Within DFT-r2SCAN, S substituting for Si at the coincidence interface of C54 TiSi2(001) with bcc Ta(110) (one solute atom per 1.18 nm², matched at 6:15 surface cells, rotated by 10.7°, Ta strained by 1.6% and 0.2%, with a the shortest axis and c the longest) (remark: not checked against measurements; an idealized interface, with no sites tried inside the Ta; the conductor would break within itself first) is found to have a bulk-to-free-surface segregation energy of a substitutional solute, bulk TiSi<sub>2</sub> to TiSi<sub>2</sub> fracture surface (negative ⇒ segregation favoured) of -1.75 eV.
Within DFT-r2SCAN, Cl substituting for Ti at the metastable form of the coincidence interface of C54 TiSi2(001) with N-terminated wurtzite AlN(000-1) (one solute atom per 0.79 nm², matched at 4:9 surface cells, rotated by 0.1°, AlN strained by 2.5% and 1.9%, with a the shortest axis and c the longest) (remark: not checked against measurements; an idealized interface, with no sites tried inside the AlN; the clean interface may be only metastable; a lower, rearranged form isn't counted; the conductor would break within itself first) is found to have a bulk-to-free-surface segregation energy of a substitutional solute, bulk TiSi<sub>2</sub> to TiSi<sub>2</sub> fracture surface (negative ⇒ segregation favoured) of -6.52 eV.